Computed values

Compound & Symmetry & Functional & Elastic stiffness constant C44 [GPa] \\
\hline
trigonal Mo3Pt2RuSi3 & P3m1 & PET-OMat-S (machine-learned potential) & 21.86 \\